GGA-PBEsol run on orthorhombic scandium bismuth selenide (Sc3BiSe2) [Immm, orthorhombic] finished: density of states within about 0.2 eV of the Fermi level = 0.535 states/eV per atom
GGA-PBEsol run on tetragonal La-Cu-Au-Sn compound La2CuAu3Sn4 [P-4m2, tetragonal] finished: density of states within about 0.2 eV of the Fermi level = 0.391 states/eV per atom
r²SCAN run on Ca2HfBiO6 [R3] finished: density of states within about 0.2 eV of the Fermi level = 0.364 states/eV per atom
r²SCAN run on cubic CO2 [Fm-3m, cubic] finished: density of states within about 0.2 eV of the Fermi level = 0.640 states/eV per atom, mean Fermi velocity = 4.095 10⁵ m/s, energy relative to the Cc structure = 3315 meV/atom
GGA-PBEsol run on LiRhSi2 [P21/m], on the lattice of MgRhSi2 finished: density of states within about 0.2 eV of the Fermi level = 0.314 states/eV per atom
TASK run on β-MoB, +1% biaxial strain in the (100) plane, other dimensions held finished: density of states within about 0.2 eV of the Fermi level = 0.418 states/eV per atom, mean Fermi velocity = 6.116 10⁵ m/s
LDA run on tetragonal V-Al compound V2Al [I4/mcm, tetragonal] finished: density of states within about 0.2 eV of the Fermi level = 1.146 states/eV per atom, largest spin moment on one atom = 0.000 μB
vdW-DF-cx run on γ-FeSi2, +1% biaxial strain in the (111) plane finished: density of states within about 0.2 eV of the Fermi level = 0.877 states/eV per atom, mean Fermi velocity = 4.001 10⁵ m/s, energy relative to the unstrained cell = 1.301 meV/atom, mean in-plane stress, positive in tension = 2.012 GPa
PBEsol+SOC run on Y3GeC [Pm-3m] finished: density of states within about 0.2 eV of the Fermi level = 0.441 states/eV per atom
GGA-PBEsol run on monoclinic Fe-Pd-Ni compound Fe2Pd2Ni3 [C2/m, monoclinic], +0.8% biaxial strain in the (001) plane finished: density of states within about 0.2 eV of the Fermi level = 0.982 states/eV per atom, spin polarisation near the Fermi level = -70.74 %, largest spin moment on one atom = 2.834 μB, energy relative to the unstrained cell = 1.231 meV/atom, mean in-plane stress, positive in tension = 2.116 GPa
rVV10 run on monoclinic SnZr2S4Te2 [Cm, monoclinic] finished: density of states within about 0.2 eV of the Fermi level = 0.257 states/eV per atom
optB88-vdW run on hexagonal lanthanum palladium arsenide (La2PdAs2) [P63/mmc, hexagonal], +3% biaxial strain in the (0001) plane, other dimensions held finished: density of states within about 0.2 eV of the Fermi level = 0.150 states/eV per atom
HSE run on tetragonal Pd-Au-Ag compound PdAu4Ag3 [I4/mmm, tetragonal], +2.4% biaxial strain in the (001) plane finished: density of states within about 0.2 eV of the Fermi level = 0.260 states/eV per atom, energy relative to the unstrained cell = 4.412 meV/atom, mean in-plane stress, positive in tension = 1.067 GPa
HSE run on CeZnIn [P63/mmc] finished: density of states within about 0.2 eV of the Fermi level = 0.507 states/eV per atom, spin polarisation near the Fermi level = 30.16 %, largest spin moment on one atom = 1.106 μB
HISS run on hexagonal holmium iron boride (HoFe3B2) [P6/mmm, hexagonal] (remark: doubtful) finished: density of states within about 0.2 eV of the Fermi level = 0.534 states/eV per atom
WC run on orthorhombic Y-Ni-Zn compound Y2NiZn3 [Pmm2, orthorhombic] finished: density of states within about 0.2 eV of the Fermi level = 0.804 states/eV per atom
r²SCAN+SOC run on monoclinic ordered BaSi0.25Ge0.75 [Cm, monoclinic], +1.6% uniaxial strain along [010] finished: density of states within about 0.2 eV of the Fermi level = 0.274 states/eV per atom
GGA-PBEsol run on tetragonal hafnium telluride (Hf5Te4) [I4/m, tetragonal], -0.5% biaxial strain in the (001) plane finished: density of states within about 0.2 eV of the Fermi level = 0.533 states/eV per atom, energy relative to the unstrained cell = 0.417 meV/atom, mean in-plane stress, positive in tension = -0.576 GPa
GGA-PBEsol run on TaPtS4 [P2/m] finished: density of states within about 0.2 eV of the Fermi level = 0.544 states/eV per atom
AM05 run on monoclinic zirconium titanium palladium silicide (ZrTi2PdSi4) [Pm, monoclinic], +0.8% biaxial strain in the (010) plane finished: density of states within about 0.2 eV of the Fermi level = 0.464 states/eV per atom
r²SCAN run on monoclinic Mg-Ga compound MgGa [C2/m, monoclinic] finished: density of states within about 0.2 eV of the Fermi level = 0.341 states/eV per atom, mean Fermi velocity = 11.28 10⁵ m/s
optB88-vdW run on Hf3FeIr2 [P4/mmm] finished: density of states within about 0.2 eV of the Fermi level = 0.686 states/eV per atom, spin polarisation near the Fermi level = 27.79 %, largest spin moment on one atom = 0.974 μB
GGA-PBEsol run on Ti5W2 [I4/mmm] finished: density of states within about 0.2 eV of the Fermi level = 1.732 states/eV per atom
LAK run on cubic Fe-Sn compound Fe3Sn [Pm-3n, cubic] finished: density of states within about 0.2 eV of the Fermi level = 0.340 states/eV per atom, spin polarisation near the Fermi level = -43.76 %, largest spin moment on one atom = 2.921 μB; vs expt.: Fe3Sn (D0_19, P63/mmc): ordered moment 2.27 μB (for Fe, 77 K)